ωB97X-D3(BJ) run on the gas-phase reaction MoCl5 + Si(OH)(CH3)(OSiH3)2 → Mo(OSi(CH3)(OSiH3)2)Cl4 + HCl, second reactant: a molecular model of a silanol beside a methyl; surface modeled: a low-k organosilicate finished: Mo-Cl distance (reacting bond in the first reactant) = 2.28 Å, Mo-Cl Mayer bond order (reacting bond in the first reactant) = 1.13, Hirshfeld charge on the Mo in the first reactant = 0.65 e, H-O distance (reacting bond in the second reactant) = 0.96 Å, H-O Mayer bond order (reacting bond in the second reactant) = 0.93
ωB97X-D3(BJ) run on gas-phase insertion TS for MoO2Cl2 + SiF2 → MoO2(SiClF2)Cl, via the spin-singlet route finished: Mo-Cl distance (breaking bond) = 2.26 Å, Mo-Cl Mayer bond order (breaking bond) = 1.00, Mo-Si distance (forming bond) = 2.97 Å, Mo-Si Mayer bond order (forming bond) = 0.39, Si-Cl distance (forming bond) = 3.44 Å, Si-Cl Mayer bond order (forming bond) = 0.00
ωB97X-D3(BJ) run on gaseous MoCl2(NCMe)2, name: bis(acetonitrile)dichloromolybdenum finished: Mo-Cl distance (center to ligand) = 2.391 Å, Mo-N distance (center to ligand) = 2.144 Å, Cl-Mo-Cl angle = 180 degrees, Cl-Mo-N angle = 90 degrees, N-Mo-N angle = 180 degrees
PBE0-D3(BJ) run on gaseous MoCl finished: Mo-Cl distance (centre to ligand) = 2.288 Å, intrinsic atomic orbital charge on the central Mo = 0.47 e, Bader charge on the central Mo = 0.62 e
ωB97X-D3(BJ) run on the gas-phase insertion MoCl4 + SiH2 → Mo(SiH2Cl)Cl3 finished: Mo-Cl distance (reacting bond in the first reactant) = 2.22 Å, Mo-Cl Mayer bond order (reacting bond in the first reactant) = 1.12, Hirshfeld charge on the Mo in the first reactant = 0.61 e
ωB97X-D3(BJ) run on transition structure for formation of MoCl3I and SiH2ClI via gas-phase ligand exchange of MoCl4 with SiH2I2, triplet pathway finished: Mo-Cl distance (breaking bond) = 2.52 Å, Mo-Cl Mayer bond order (breaking bond) = 0.54, Si-I distance (breaking bond) = 2.69 Å, Si-I Mayer bond order (breaking bond) = 0.65, Mo-I distance (forming bond) = 2.62 Å, Mo-I Mayer bond order (forming bond) = 0.91
ωB97X-D3(BJ) run on reactant-side complex along the gas-phase reaction path from MoOCl4 + B(OH)(OSiH3)2 to MoO(OB(OSiH3)2)Cl3 + HCl, singlet; second reactant: a molecular model of boron's hydroxyl; surface modeled: silica finished: Mo-Cl distance (bond that the reaction breaks) = 2.30 Å, Mo-Cl Mayer bond order (bond that the reaction breaks) = 1.08, H-O distance (bond that the reaction breaks) = 0.97 Å, H-O Mayer bond order (bond that the reaction breaks) = 0.87, Mo-O distance (bond that the reaction forms) = 2.44 Å, Mo-O Mayer bond order (bond that the reaction forms) = 0.15
ωB97X-D3(BJ) run on the transition state of the gas-phase protolysis MoCl4 + HCOOH → Mo(HCOO)Cl3 + HCl, triplet path finished: Mo-Cl distance (breaking bond) = 2.69 Å, Mo-Cl Mayer bond order (breaking bond) = 0.38, H-O distance (breaking bond) = 2.25 Å, H-O Mayer bond order (breaking bond) = 0.00, Mo-O distance (forming bond) = 1.98 Å, Mo-O Mayer bond order (forming bond) = 0.84
ωB97X-D3(BJ) run on the reactant complex of the gas-phase protolysis MoOCl4 + CH3CH(CH3)OH → MoO(CH3CH(CH3)O)Cl3 + HCl, singlet finished: Mo-Cl distance (bond that the reaction breaks) = 2.30 Å, Mo-Cl Mayer bond order (bond that the reaction breaks) = 1.05, H-O distance (bond that the reaction breaks) = 0.97 Å, H-O Mayer bond order (bond that the reaction breaks) = 0.94, Mo-O distance (bond that the reaction forms) = 2.37 Å, Mo-O Mayer bond order (bond that the reaction forms) = 0.22
ωB97X-D3(BJ) run on transition state for the gas-phase protolysis reaction MoOCl4 + CH3OH → MoO(CH3O)Cl3 + HCl, via the spin-singlet route finished: Mo-Cl distance (breaking bond) = 2.77 Å, Mo-Cl Mayer bond order (breaking bond) = 0.50, H-O distance (breaking bond) = 1.25 Å, H-O Mayer bond order (breaking bond) = 0.35, Mo-O distance (forming bond) = 2.00 Å, Mo-O Mayer bond order (forming bond) = 0.67
ωB97X-D3(BJ) run on the transition state of the gas-phase reaction MoOCl4 + cyclo[OSiH2OSiH2OSiH2OSiH2] → MoO(OSiH2OSiH2OSiH2OSiH2Cl)Cl3, singlet path; second reactant: a molecular model of a siloxane ring of four Si; surface modeled: silica finished: Mo-Cl distance (breaking bond) = 2.63 Å, Mo-Cl Mayer bond order (breaking bond) = 0.53, Si-O distance (breaking bond) = 1.95 Å, Si-O Mayer bond order (breaking bond) = 0.51, Mo-O distance (forming bond) = 1.99 Å, Mo-O Mayer bond order (forming bond) = 0.56
ωB97X-D3(BJ) run on protonolysis reaction MoO2Cl2(g) + CH3OH(g) → MoO2(CH3O)Cl(g) + HCl(g) finished: Mo-Cl distance (reacting bond in the first reactant) = 2.24 Å, Mo-Cl Mayer bond order (reacting bond in the first reactant) = 1.00, Hirshfeld charge on the Mo in the first reactant = 0.89 e, H-O distance (reacting bond in the second reactant) = 0.96 Å, H-O Mayer bond order (reacting bond in the second reactant) = 0.98
ωB97X-D3(BJ) run on gaseous MoClI, name: chloroiodomolybdenum finished: Mo-Cl distance = 2.263 Å, Mo-I distance = 2.579 Å, Cl-Mo-I angle = 129 degrees
ωB97X-D3(BJ) run on reactant adduct in the vapor-phase ligand-exchange step MoO2Cl2 + Al(CH3)3 → MoO2(CH3)Cl + Al(CH3)2Cl, S = 0 finished: Mo-Cl distance (bond that the reaction breaks) = 2.26 Å, Mo-Cl Mayer bond order (bond that the reaction breaks) = 1.08, Al-C distance (bond that the reaction breaks) = 2.06 Å, Al-C Mayer bond order (bond that the reaction breaks) = 0.66, Mo-C distance (bond that the reaction forms) = 2.58 Å, Mo-C Mayer bond order (bond that the reaction forms) = 0.45
ωB97X-D3(BJ) run on the product complex of the gas-phase ligand exchange MoOCl4 + Al(C2H5)3 → MoO(C2H5)Cl3 + Al(C2H5)2Cl, singlet finished: Mo-Cl distance (bond that the reaction breaks) = 2.67 Å, Mo-Cl Mayer bond order (bond that the reaction breaks) = 0.51, Al-C distance (bond that the reaction breaks) = 3.49 Å, Al-C Mayer bond order (bond that the reaction breaks) = 0.00, Mo-C distance (bond that the reaction forms) = 2.10 Å, Mo-C Mayer bond order (bond that the reaction forms) = 1.08
ωB97X-D3(BJ) run on the gas-phase reaction MoOCl4 + Si(OH)2(OSiH3)2 → MoO(OSi(OH)(OSiH3)2)Cl3 + HCl, second reactant: a molecular model of a geminal silanol; surface modeled: silica finished: Mo-Cl distance (reacting bond in the first reactant) = 2.27 Å, Mo-Cl Mayer bond order (reacting bond in the first reactant) = 1.09, Hirshfeld charge on the Mo in the first reactant = 0.82 e, H-O distance (reacting bond in the second reactant) = 0.96 Å, H-O Mayer bond order (reacting bond in the second reactant) = 0.93